Computed values

According to DFT (PBEsol), Heusler LiAg₂Sn has an E_form of -0.25 eV atom⁻¹.
At the r2SCAN, with independent particles level, LiGdSn2 (P4/mmm) shows a film extinction coefficient at 365 nm of 2.52 and a n (film, λ = 365 nm) of 1.88.